Simulation summary

According to SevenNet-0 (machine-learned potential), SrCo2Ga2 (I4/mmm) (remark: without LO-TO splitting) has a highest zone-center phonon of 267 cm-1.
According to rVV10, ordered MgBr<sub>0.5</sub>I<sub>1.5</sub> (Pm) (remark: without LO-TO splitting) has a highest zone-center phonon of 258 cm-1.
According to PET-OMat-S (machine-learned potential), Pt<sub>4</sub>Zn<sub>3</sub>Ga (I4/mmm) (remark: without LO-TO splitting) has a highest zone-center phonon of 213 cm-1.
At the PBEsol level, SrPdZnSn2 (P4/nmm) (remark: without LO-TO splitting) shows a highest zone-center phonon of 195 cm-1.
According to PBEsol, Sc<sub>4</sub>Ir<sub>2</sub>Rh (R-3m) (remark: without LO-TO splitting) has a highest zone-center phonon of 276 cm-1.
At the SevenNet-l3i5 (machine-learned potential) level, SrIrNiSb2 (P4/nmm) (remark: without LO-TO splitting) shows a highest zone-center phonon of 169 cm-1.
According to PBEsol, TiCrMnAl (F-43m) (remark: without LO-TO splitting) has a highest zone-center phonon of 345 cm-1.
At the PET-OMat-S (machine-learned potential) level, CaLa2P (R-3m) (remark: without LO-TO splitting) shows a highest zone-center phonon of 265 cm-1.
At the SevenNet-0 (machine-learned potential) level, NbV<sub>2</sub>C<sub>2</sub> (R-3m) (remark: without LO-TO splitting) shows a highest zone-center phonon of 537 cm-1.
At the r2SCAN level, PtCoGe (P3m1) (remark: doubtful: it relaxed to a cell whose proportions differ from the given one's by over 8%; without LO-TO splitting) shows a highest zone-center phonon of 280 cm-1.
According to PBEsol, Cu<sub>4</sub>As (I4/m) (remark: without LO-TO splitting) has a highest zone-center phonon of 209 cm-1.
At the PBEsol level, Co<sub>3</sub>PtNi<sub>2</sub> (C2/m) (remark: without LO-TO splitting) shows a highest zone-center phonon of 287 cm-1.
At the rVV10 level, gadolinium tritelluride (GdTe<sub>3</sub>) (Cmcm) (remark: without LO-TO splitting) shows a highest zone-center phonon of 143 cm-1.
According to MEAM (force field), V<sub>3</sub>Co<sub>7</sub> (C2/m) (remark: without LO-TO splitting) has a highest zone-center phonon of 234 cm-1.
According to PBEsol, Sr2AgBi (Fm-3m) (remark: without LO-TO splitting) has a highest zone-center phonon of 114 cm-1.
According to PBEsol, CrMnAl (I4mm) (remark: without LO-TO splitting) has a highest zone-center phonon of 430 cm-1.
According to PET-MAD-S 1.6 (machine-learned potential), Ti4C2SbP (P-6m2) (remark: without LO-TO splitting) has a highest zone-center phonon of 567 cm-1.
At the PBEsol level, CaYSe<sub>2</sub>F (P4/nmm) (remark: without LO-TO splitting) shows a highest zone-center phonon of 304 cm-1.
At the PET-OMat-S (machine-learned potential) level, Hf4ZnAlN2 (P-6m2) (remark: without LO-TO splitting) shows a highest zone-center phonon of 528 cm-1.
At the PBEsol level, Tl<sub>3</sub>SeF (P2<sub>1</sub>/m) (remark: without LO-TO splitting) shows a highest zone-center phonon of 229 cm-1.
At the PBEsol level, La<sub>2</sub>Au<sub>6</sub>Al (P-3m1) (remark: without LO-TO splitting) shows a highest zone-center phonon of 285 cm-1.
At the PBEsol level, Ti<sub>4</sub>CrAlC<sub>2</sub> (P-6m2) (remark: without LO-TO splitting) shows a highest zone-center phonon of 647 cm-1.
According to PET-OMAD-S (machine-learned potential), PbTe3 (P4/nmm) (remark: without LO-TO splitting) has a highest zone-center phonon of 133 cm-1.
According to PBEsol, CdHg<sub>3</sub>ZnSe<sub>5</sub> (Imm2) (remark: without LO-TO splitting) has a highest zone-center phonon of 199 cm-1.